Simulation summary

Crystal  Case  Functional  Remark  Result
amorphous SiO<sub>2</sub> with a surface OH density of 4.1 nm⁻²  band of the umbrella of CH3 bonded to N (2 modes per cell) at the reacting site before the step O-H* + (O)2Hf(C5H5)(NMe2)* → (O)3Hf(C5H5)* + HNMe2 (earlier: HfCp(NMe2)3 binds at O-H and loses NMe2 as HNMe2, then the grafted group loses NMe2 as HNMe2 to another O-H), 1.5 nm² cell  r²SCAN+rVV10  not checked against measurements; one small patch, and a learned potential made the glass  IR intensity per cell from the dynamic dipole normal to the surface 0.5 km/mol
otherwise H-covered Si(110)  band of the antisymmetric stretch of H bonded to B and Ge (one mode per cell) at the reacting site after the step B2H6(g) → BH3* + BH3(g) (at two bonded surface atoms (bare Ge and bare Ge)), 1.3 nm² cell  PBEsol  not checked against measurements; the product may have lower forms; rough, from few k-points  I<sub>IR</sub> per cell (in-plane, x + y) 180 km/mol
β-Si<sub>3</sub>N<sub>4</sub>(0001) (NH<sub>2</sub>: 6.0 nm⁻², NH: 6.0 nm⁻²)  band of the antisymmetric deformation of CH3 bonded to C (mixed with the scissor of CH2 bonded to two C; 3 modes per cell) at the reacting site after the step N-H* + Si(nPr)(OMe)3 → N-Si(nPr)(OMe)2* + MeOH, 1.5 nm² cell  rev-vdW-DF2  not checked against measurements; the product may have lower forms  IR intensity per cell from the dynamic dipole normal to the surface 4.7 km/mol